| compound | space group | method | remark | result |
|---|---|---|---|---|
| Zr<sub>6</sub>RuSi<sub>2</sub> | P-62m | PET-MAD-S 1.6 (machine-learned potential) | - | elastic stiffness constant C<sub>44</sub> 66.18 GPa; Poisson's ratio ν<sub>H</sub> in the Hill approximation 0.328; longitudinal sound velocity v<sub>l</sub> (polycrystalline) 5.096 km/s; polycrystalline transverse sound velocity 2.578 km/s; Debye temperature from elastic wave velocities 317.7 K |
| MgScGa | P6<sub>3</sub>/mmc | MACE-MPA-0 (machine-learned potential) | - | elastic stiffness constant C<sub>44</sub> 28.84 GPa; Poisson's ratio ν<sub>H</sub> in the Hill approximation 0.273; longitudinal sound velocity v<sub>l</sub> (polycrystalline) 5.217 km/s; polycrystalline transverse sound velocity 2.914 km/s; Debye temperature from elastic wave velocities 360.8 K |
| Cs2RuCl4Br2 | I4/mmm | r²SCAN | doubtful: the run may have ended in a false, metastable or unconverged electronic or spin state | elastic stiffness constant C<sub>44</sub> 8.33 GPa; highest zone-center phonon frequency of the computed cell 336.4 cm⁻¹ |
| Ti<sub>4</sub>NiZn | P4/mmm | PET-OMat-S (machine-learned potential) | - | elastic stiffness constant C<sub>44</sub> 85.68 GPa; Poisson's ratio ν<sub>H</sub> in the Hill approximation 0.317; longitudinal sound velocity v<sub>l</sub> (polycrystalline) 5.681 km/s; polycrystalline transverse sound velocity 2.942 km/s; Debye temperature from elastic wave velocities 393.4 K |
| BaGaAl | P4/nmm | GGA-PBEsol | - | elastic stiffness constant C<sub>44</sub> 19.42 GPa; Poisson's ratio ν<sub>H</sub> in the Hill approximation 0.189; longitudinal sound velocity v<sub>l</sub> (polycrystalline) 3.481 km/s; polycrystalline transverse sound velocity 2.156 km/s; Debye temperature from elastic wave velocities 236.7 K |
| YSc2N | R-3m | SevenNet-0 (machine-learned potential) | - | elastic stiffness constant C<sub>44</sub> 14.58 GPa; Poisson's ratio ν<sub>H</sub> in the Hill approximation 0.356; longitudinal sound velocity v<sub>l</sub> (polycrystalline) 5.427 km/s; polycrystalline transverse sound velocity 2.563 km/s; Debye temperature from elastic wave velocities 319.0 K |
| Mg<sub>3</sub>Y<sub>2</sub>Sc | P4/mmm | PET-OMAD-S (machine-learned potential) | - | elastic stiffness constant C<sub>44</sub> 42.36 GPa; Poisson's ratio ν<sub>H</sub> in the Hill approximation 0.279 |
| Pt8Cu | I4/mmm | EAM (force field) | - | elastic stiffness constant C<sub>44</sub> 91.53 GPa; Poisson's ratio ν<sub>H</sub> in the Hill approximation 0.381 |